(110)-oriented Ag2SiAs2 surface [I-42d, No. 122], 12.0 Å film by DFT (LDA) → E_vac − E_CBM 4.26 eV
CdSe [P42/mnm], (110) surface, 7.9 Å film by HISS → ionization energy 6.88 eV; vs experiment: CdSe (wurtzite, P63mc): ionisation energy = 6.62 eV ((110) face, photothreshold)
VSiSb [P4/nmm], (100) surface, 7.0 Å film by DFT (r2SCAN) → calculated bandgap energy 0.00 eV
(100)-oriented InSrN surface [P4/nmm, No. 129], 3.8 Å film by vdW-DF2 → ionization energy 2.56 eV
layered LiMoO2 [R-3m], (10-10) surface, 8.0 Å film by SOGGA (remark: doubtful: it includes the strain energy of another functional's geometry) → specific surface energy 1.93 J m-2
(001)-oriented thallium nickelate surface [Pnma, No. 62], 5.2 Å film by HISS → E_vac − E_CBM 5.72 eV
(100)-oriented Zn6Au2Pd surface [C2/m, No. 12], 8.3 Å film by DFT (r2SCAN) → specific surface energy 1.20 J m-2
tetragonal lead(II) titanate [P4mm, No. 99] by hybrid DFT (HSE06) → calculated maximum bandgap in the neighbourhood of the Fermi energy 3.003 eV, calculated occupied-unoccupied gap 3.003 eV
NbCl2I2 [Immm, No. 71], neutral point defect V(I) (site 2 of 2), 40-atom cell by r2SCAN+rVV10 → calculated maximum bandgap in the neighbourhood of the Fermi energy 1.015 eV, calculated occupied-unoccupied gap 0.000 eV
(11-20)-oriented AlHgSCl surface [P3m1, No. 156], 3.6 Å film by HISS+SOC → E_vac − E_CBM 2.50 eV
GeSi9C2 [Pmm2] by DFT (r2SCAN) → a-axis length 3.603 Å, b-axis lattice constant 3.604 Å, lattice parameter c 15.30 Å
Zn5MgB2N6 [I4/mmm, No. 139] by MACE-MPA-0 (machine-learned potential) → mean atomic volume 10.8 Å3/atom
(100)-oriented VNbTi2O8 surface [Imm2, No. 44], 9.8 Å film by DFT (PBEsol) → calculated bandgap energy 0.00 eV
(11-20)-oriented AlInPSb surface [R3m, No. 160], 10.5 Å film by DFT (PBEsol) → specific surface energy 0.33 J m-2
SnGe2As4 [P-42m, No. 111], point defect In(Ge), 1 in 8 by WC (remark: doubtful: it includes the strain energy of another functional's geometry) → substitution energy 0.14 eV
Cu8Ni4Sr [I4/mmm, No. 139] by DFT (r2SCAN) → E_f 0.01 eV/atom
(010)-oriented IrSb2 surface [P21/c, No. 14], 13.1 Å film by DFT (r2SCAN) → mean NN distance 2.593 Å, film thickness measured between the outermost atomic centers 11.91 Å, shortest interatomic distance d_min 2.490 Å
(010)-oriented trisilver tetroxide surface [P21/c, No. 14], 9.2 Å film by DFT (r2SCAN) → mean NN distance 2.011 Å, film thickness measured between the outermost atomic centers 7.876 Å, shortest interatomic distance d_min 1.983 Å
6R-tantalum disulphide [R3m, No. 160] by LAK (remark: doubtful: a reported test of magnetic order or of stability may not show what is said of it) → density of states within about 0.4 eV of the Fermi energy 0.499 states/eV per atom
(010)-oriented CdMg2Se3 surface [Cc, No. 9], 6.3 Å film by hybrid DFT (HSE06) → calculated minimum direct band gap 3.197 eV
Ni2Co [P-3m1, No. 164] by DFT (r2SCAN) → total magnetic moment per atom 1.06 μB/atom
(10-10)-oriented GaIr3Sc2 surface [P-3m1, No. 164], 7.6 Å film by hybrid DFT (HSE06) → density of states within about 0.2 eV of the Fermi energy 0.412 states/eV per atom
Ag2H2OFI [P21, No. 4] by r2SCAN+rVV10 → calculated maximum bandgap in the neighbourhood of the Fermi energy 1.487 eV, calculated occupied-unoccupied gap 1.487 eV
Ba4Mg5La [P4/mmm], (110) surface, 8.9 Å film by r2SCAN+SOC (remark: doubtful: it includes the strain energy of another functional's geometry) → specific surface energy 0.50 J m-2
HfBa2Se4 [I4/mmm, No. 139] by DFT (r2SCAN) → mean atomic volume 31.3 Å3/atom
Y5S7 [C2/m, No. 12], point defect P(S) (site 2 of 4), 1 in 21 by DFT (PBEsol) → substitution energy 1.93 eV
Ti2Hf5C7 [P-1, No. 2], neutral point defect Ti(Hf) (site 1 of 3), 42-atom cell by DFT (PBEsol) → density of states within about 0.4 eV of the Fermi energy 0.158 states/eV per atom
HgZn2S3 [P3m1], (11-20) surface, 9.7 Å film by DFT (LDA) → ionization energy 5.87 eV
Pd9Ti2Y [P4/mmm, No. 123], point defect Pt(Pd) (site 4 of 4), 1 in 18 by optB88-vdW → density of states within about 0.4 eV of the Fermi energy 0.335 states/eV per atom
Co3Mn [R-3m, No. 166] by DFT (PBEsol) (remark: doubtful) → minimum optical phonon frequency ω_min at the Γ point (imaginary modes negative) 148.3 cm^-1
Co2Sr6C6P5N [Pm, No. 6] by hybrid DFT (HSE06) → directional harmonic mean hole mass ⟨1/mh*⟩⁻¹ 0.881 m_e, mixing enthalpy with respect to P63/m Sr3CoC3N3 and P63/m Sr3CoC3P3 5.999 meV atom⁻¹
ZnPt2MgBa [I-4m2, No. 119], neutral point defect V(Mg), 25-atom cell by hybrid DFT (HSE06) → density of states within about 0.4 eV of the Fermi energy 0.265 states/eV per atom